Simulation summary

[DFT (r2SCAN)] CuGaCl4 (I-4): electron band mass = 0.52 m₀
[MACE-MPA-0 (machine-learned potential)] Zr2Sn (I4/mmm): G_VRH = 37.97 GPa, aggregate Young's modulus Y (VRH) = 102.5 GPa, elastic tensor component C11 = 131.8 GPa, elastic tensor component C12 = 122.6 GPa, elastic tensor component C13 = 82.22 GPa, elastic tensor component C33 = 187.7 GPa
[PBEsol+DMFT] Cu3Au-type Ni3Pt: largest paramagnetic-state d-shell local moment at long times = 0.324 μ_B, largest instantaneous d-shell moment m_inst = 1.056 μ_B, quasiparticle mass enhancement 1/Z = 1.996
[DFT-PBEsol] AlKC2O6 (R-3): elastic tensor component C33 = 58.75 GPa, elastic tensor component C44 = 21.34 GPa, ν_VRH = 0.257, longitudinal sound speed in the polycrystalline material = 6.531 km/s, speed of sound (shear waves, polycrystal) = 3.735 km/s, θD^el = 548.9 K
[DFT (r2SCAN)] AuScS2 (R-3m) (remark: doubtful): mean κ_lat (T = 300 K) = 7.739 W/(m K), κL along the c axis at 300 K = 9.263 W/(m K), Tr(κL)/3 at 300 K with zero isotopic mass variance = 7.756 W/(m K)
[hybrid DFT (HSE06)] Hf2CaSrN4 (P4mm), +1.6% (001) biaxial strain, out-of-plane dimension fixed: computed E_gap = 2.63 eV
[DFT (LDA)] TiBi2O5 (Cmc21): volume per atom = 14.8 A^3/atom
[DFT (r2SCAN)] AgTi3 (Pm-3n), -3% (001) biaxial strain, out-of-plane dimension fixed: computed E_gap = 0.00 eV
[DFT-PBEsol] GeSn2 (P3m1), uniaxial strain ∥ [0001]: +3%: lowest optical phonon frequency at Γ (imaginary shown as negative) = 24.75 1/cm
[HSE12s] Ta5Ni (C2/m): volume per atom = 16.9 A^3/atom
[PET-OMAD-S (machine-learned potential)] Ga2BP3 (Cmc21), uniaxial strain ∥ [010]: -0.75%: elastic strain energy = 0.465 meV per atom, uniaxial tensile stress (negative in compression) = -1.219 GPa
[HSE06+BSE] TaLi2NaO4 (C2/m): binding energy of the lowest zero-momentum exciton = 1.375 eV, photon energy of the first optically allowed exciton resonance = 3.561 eV, real part of the complex refractive index at 589 nm with excitonic effects = 1.984